{"compound": "TaLi2NaSSe3", "space_group": "Cm, no. 8", "method": "DFT (LDA)", "remark": "doubtful: it includes the strain energy of another functional's geometry", "energy of formation [eV per atom]": -0.98}
{"compound": "SrP2O6", "space_group": "C2/m", "method": "DFT-PBEsol", "energy of formation [eV per atom]": -2.26, "observed": "SrP2O6 (phase not stated): formation enthalpy = -587.5 kcal/mol (derived from vapour pressure data, Knudsen effusion)"}
{"compound": "ordered Mg0.25Zn0.75Se0.75Te0.25", "space_group": "R3m, no. 160", "method": "PET-MAD-S 1.6 (machine-learned potential)", "energy of formation [eV per atom]": -0.92}
{"compound": "ordered Mg0.2Cd0.8Se0.2Te0.8", "space_group": "Imm2, no. 44", "method": "DFT-PBEsol", "energy of formation [eV per atom]": -0.50}
{"compound": "sodium gallium hydride (NaGaH4)", "space_group": "Cmcm, no. 63", "method": "GAM", "energy of formation [eV per atom]": -0.05}
{"compound": "ZnLiSbO4", "space_group": "I-4, no. 82", "method": "MS-PBEl", "energy of formation [eV per atom]": -1.40}
{"compound": "cesium magnesium hydride (Cs2MgH4)", "space_group": "I4/mmm, no. 139", "method": "SevenNet-0 (machine-learned potential)", "energy of formation [eV per atom]": -0.27}
{"compound": "ordered SrTe0.4S0.4Se0.2", "space_group": "C2/m, no. 12", "method": "DFT-PBEsol", "energy of formation [eV per atom]": -1.96}
{"compound": "Cu2PbSrO2Se2", "space_group": "P3m1, no. 156", "method": "DFT (LDA)", "energy of formation [eV per atom]": -1.08}
{"compound": "ZnHfPtPd intermetallic", "space_group": "F-43m, no. 216", "method": "TM", "remark": "doubtful: it includes the strain energy of another functional's geometry", "energy of formation [eV per atom]": -0.77}
{"compound": "LaInS2", "space_group": "Amm2", "method": "DFT-PBEsol", "energy of formation [eV per atom]": -1.48}
{"compound": "Ti4C2GeAl", "space_group": "P-6m2, no. 187", "method": "BEEF-vdW", "energy of formation [eV per atom]": -0.77}